At the BLYP level, TaNbCo4 (R-3m, rhombohedral) (treated as non-magnetic) shows a calculated Eg of 0.00 eV. According to GGA-PBEsol, KCr3O8 (C2/m, monoclinic) ([001] axis strained uniaxially by -1%) has a maximum local spin moment of 2.395 μB, an elastic strain energy of 0.299 meV atom⁻¹ and a tension-positive uniaxial stress of -0.366 GPa.